{"formula": "Zr4S7Se", "sg": "Cm", "xc": "r2SCAN meta-GGA", "calculated VBM–CBM gap [eV]": 1.2}
{"formula": "ScCuOS", "sg": "P4/nmm", "case": "(101) surface, 16.5 Å film", "xc": "r2SCAN meta-GGA", "remark": "doubtful: the cells may differ in a second way, such as a distortion that only some of them made, so their differences needn't come from the stated change", "calculated VBM–CBM gap [eV]": 1.6}
{"formula": "Y2ZrIr3", "sg": "P63/mmc", "xc": "HSE06 hybrid DFT", "calculated VBM–CBM gap [eV]": 0.0}
{"formula": "Mn2Fe", "sg": "C2/m", "xc": "BEEF-vdW", "calculated VBM–CBM gap [eV]": 0.0}
{"formula": "AuNiBi2", "sg": "P-3m1", "xc": "DFT (PBEsol)", "calculated VBM–CBM gap [eV]": 0.0}
{"formula": "BaAg2InSe4", "sg": "I-42m", "xc": "HISS", "calculated VBM–CBM gap [eV]": 0.0}
{"formula": "HfZr2NbS8", "sg": "C2/m", "case": "nanosheet, number of layers: 1", "xc": "r2SCAN+D3(BJ)", "calculated VBM–CBM gap [eV]": 0.0}
{"formula": "CaSn2Bi2", "sg": "R-3m", "case": "(10-11) face, film thickness 11.6 Å", "xc": "HSE06 hybrid DFT", "calculated VBM–CBM gap [eV]": 0.0}
{"formula": "Sc2Rh4Pt2B", "sg": "I4/mmm", "case": "(101) face, film thickness 4.6 Å", "xc": "HSE06 hybrid DFT", "calculated VBM–CBM gap [eV]": 0.0}
{"formula": "Ta2AgAl3", "sg": "P63/mmc", "case": "(10-10) face, film thickness 9.0 Å", "xc": "HSE06 hybrid DFT", "calculated VBM–CBM gap [eV]": 0.0}
{"formula": "MoWRu6Ge8", "sg": "R3", "xc": "SCAN+rVV10", "calculated VBM–CBM gap [eV]": 0.0}
{"formula": "WReTe4", "sg": "P-1", "case": "nanosheet, N = 2 layers", "xc": "HSE06+D3(BJ)", "calculated VBM–CBM gap [eV]": 0.0}